- monoclinic Cu3Si (copper silicide) [C2/m], neutral interstitial C atom, in the copper-rich limit, using a cell of 32 atoms: rev-vdW-DF2 (remark: doubtful: it includes the strain energy of another functional's geometry) ΔEf 3.06 eV
- Ca8Pt5Au [I-4], neutral Pt vacancy (site 1 of 2), 28-atom cell, from the pure elements: DFT-PBEsol ΔEf 1.10 eV
- trigonal ordered GaP0.75Sb0.25 [P3m1], neutral P self-interstitial, 32 atoms per supercell, pure elements as reference: PBEsol+D3(BJ) (remark: doubtful: it includes the strain energy of another functional's geometry) ΔEf 1.74 eV
- ScPd5Sb [P4/mmm], neutral Sc-on-Sb antisite, 28-atom cell, from the pure elements: AM05 (remark: doubtful: it includes the strain energy of another functional's geometry) ΔEf 0.24 eV
- Ba2GaSi3 [Fmmm], neutral Ga vacancy, 24-atom cell, from the pure elements: PET-OMat-S (machine-learned potential) ΔEf 0.71 eV
- Y2MnCuC [P4/mmm], neutral Cu vacancy, 30-atom cell, from the pure elements: DFT-PBEsol (remark: not the ground state) ΔEf 0.94 eV
- tetragonal intermetallic Ru3CoNi2Al6 [I4/mmm], neutral Al-site vacancy (14-fold site), 24 atoms per supercell, pure elements as reference: DFT-PBEsol ΔEf 3.76 eV
- monoclinic intermetallic Zr3Co8Zn [Cm], neutral antisite Co on the Zr sublattice (next to 12 Co and 4 Zr), 36 atoms per supercell, pure elements as reference: DFT-PBEsol (remark: doubtful: it relaxed to a cell whose proportions differ from the given one's by over 8%) ΔEf 1.45 eV
- orthorhombic Ti4ZnN2 (titanium zinc nitride) [Cmcm], neutral interstitial O atom, 42 atoms per supercell, pure elements as reference: r²SCAN+D3(BJ) ΔEf -3.14 eV
- VNbW2O10 [P4mm], neutral O vacancy (next to 1 Nb and 1 W), 28-atom cell, from the pure elements: r²SCAN+rVV10 (remark: doubtful: it includes the strain energy of another functional's geometry) ΔEf 5.91 eV
- rhombohedral SrAsH [R3m], neutral H self-interstitial, 36 atoms per supercell, pure elements as reference: DFT-PBEsol ΔEf 0.94 eV
- NbV2Ga2 [P4/mbm], neutral Nb-on-V antisite, 30-atom cell, from the pure elements: DFT-r2SCAN ΔEf -0.29 eV
- TiMn2O6 [P-31m], neutral O interstitial, 27-atom cell, from the pure elements: DFT-PBEsol (remark: not the ground state) ΔEf 3.14 eV
- tetragonal intermetallic Pt12AgZn3 [P4/mmm], neutral antisite Ag on the Pt sublattice (site 3 of 5), 32 atoms per supercell, pure elements as reference: N12 ΔEf 0.48 eV
- hexagonal V5P3 (vanadium phosphide) [P6_3/mcm], neutral antisite P on the vanadium sublattice (8-fold site), in the phosphorus-rich limit, using a cell of 32 atoms: DFT-r2SCAN ΔEf 1.95 eV
- TiIrCoGe [I-4m2], neutral Ge-on-Co antisite, 32-atom cell, from the pure elements: r²SCAN+rVV10 ΔEf 2.23 eV
- Pb2CdSnS4 [Pmm2], neutral Sn-on-Cd antisite, 32-atom cell, from the pure elements: DFT-r2SCAN ΔEf 0.61 eV
- tetragonal intermetallic Hf2MoRu [P4/mmm], neutral antisite Ru on the Hf sublattice, 32 atoms per supercell, pure elements as reference: MACE-MPA-0 (machine-learned potential) ΔEf 1.58 eV
- monoclinic Ta2NbCN2 [Cm], neutral C-site vacancy (next to 6 Ta), 36 atoms per supercell, pure elements as reference: DFT-PBEsol ΔEf 2.00 eV
- triclinic Ni3Si4 (nickel silicide) [P-1], neutral Ni-site vacancy (10-fold site), in the nickel-rich limit, using a cell of 35 atoms: DFT (LDA) (remark: doubtful: it includes the strain energy of another functional's geometry) ΔEf 2.02 eV
- rhombohedral Ge6C [R3m], neutral Ge-site vacancy (site 8 of 12), in the carbon-rich limit, using a cell of 42 atoms: SevenNet-l3i5 (machine-learned potential) ΔEf 0.89 eV
- rhombohedral Hf4InTe8 (hafnium indium telluride) [R-3m], neutral In-site vacancy, 52 atoms per supercell, pure elements as reference: r²SCAN+rVV10 ΔEf -0.27 eV
- tetragonal CaPd2GeSi [P4/nmm], neutral antisite Ge on the Pd sublattice (4-fold site), 40 atoms per supercell, pure elements as reference: DFT-r2SCAN ΔEf 1.06 eV
- tetragonal intermetallic Au5Ag [P4/mmm], neutral Ag-site vacancy, in the silver-rich limit, using a cell of 24 atoms: DFT-PBEsol ΔEf 0.99 eV
- tetragonal intermetallic CuIn [I4/m], neutral In self-interstitial, in the indium-rich limit, using a cell of 24 atoms: DFT-PBEsol ΔEf 0.69 eV
- Pd9Cu2Bi [P4/mmm], neutral Bi-on-Cu antisite, 24-atom cell, from the pure elements: DFT-HSE06 (remark: doubtful: it includes the strain energy of another functional's geometry) ΔEf -1.18 eV
- orthorhombic intermetallic Mg14NiSn [Amm2], neutral Sn self-interstitial, 32 atoms per supercell, pure elements as reference: DFT-HSE06 (remark: doubtful: it includes the strain energy of another functional's geometry) ΔEf -0.06 eV
- Nb2Ru [I4/mmm], neutral N interstitial, 27-atom cell, Ru-rich: WC (remark: doubtful: it includes the strain energy of another functional's geometry) ΔEf -1.72 eV
- monoclinic ordered InP0.8Sb0.2 [Cm], neutral Sb self-interstitial, 30 atoms per supercell, pure elements as reference: DFT-PBEsol ΔEf 3.04 eV
- orthorhombic intermetallic Ca6Pt5Au [Immm], neutral Ca-site vacancy (next to 2 Au, 6 Ca and 6 Pt), 24 atoms per supercell, pure elements as reference: DFT-HSE06 (remark: doubtful: it includes the strain energy of another functional's geometry) ΔEf 2.33 eV
- rhombohedral La8AsTe4S3 [R-3m], neutral As self-interstitial, 32 atoms per supercell, pure elements as reference: rev-vdW-DF2 (remark: doubtful: it includes the strain energy of another functional's geometry) ΔEf 2.37 eV
- orthorhombic intermetallic Pt2NiCu5 [Pmmm], neutral antisite Cu on the Pt sublattice, 32 atoms per supercell, pure elements as reference: DFT-HSE06 (remark: doubtful: it includes the strain energy of another functional's geometry) ΔEf 0.56 eV